DFT results

| Formula | Space group | Case | Method | Result |
|---|---|---|---|---|
| Ge₃Si₂C | Cm, no. 8 | (010) facet, slab thickness = 5.4 Å | DFT (PBEsol) | work function φ 4.93 eV |
| InAlAs2 | R3m | Cd substituting for In (site 2 of 2), 25% Cd | DFT (PBEsol) | calculated HOMO-LUMO gap 0.000 eV |
| LaLuO3 | P3m1 | (11-20) surface, 7.5 Å film | PBE+D3 | CBM depth below vacuum 1.28 eV |
| Hf₂ZrSnS₈ | C2/m, no. 12 | - | DFT (PBE) | average distance from Sn to its 6 nearest neighbors 2.607 Å; average distance from Zr to its 6 nearest neighbors 2.584 Å |
| Ag | - | (111) film, about 9 Å thick | WC | calculated band gap 0.00 eV |
| HfSnSe₄ | C2/m, no. 12 | two-dimensional (2D) nanosheet, thickness 1 layer | PET-MAD-S 1.6+D3(BJ) (machine-learned potential) | cleavage energy 0.31 J/m^2 |
| Ga₃AlP₂Sb₂ | Cm, no. 8 | Sn_Sb (next to 2 Al and 2 Ga), 1 out of 8 | PET-OMAD-S (machine-learned potential) | ΔE_sub 0.85 eV |
| Ti₂AlC MAX phase | - | Ga_Al, 1 out of 8 | DFT (PBE) | ΔE_sub -0.19 eV |
| RbKCu2O4 | Amm2 | - | DFT (PBEsol) | formation energy from the elements -1.06 eV per atom |
| HfSSe | P3m1, no. 156 | two-dimensional (2D) nanosheet, 3-layer | PBE+D3(BJ) | me* 0.39 m₀ |
| BaSrTi₂O₆ | Fm-3m, no. 225 | - | DFT (PBEsol) | V/N 12.3 Å³/atom |
| SnGeSeTe | R3m | Br substituting for Se, 25% Br | DFT (PBE) | a-axis length 4.217 Å; unit-cell parameter c 22.67 Å; mean dopant-site bond length (CN = 6) 3.118 Å; ΔV_atom/V_atom 2.697 % |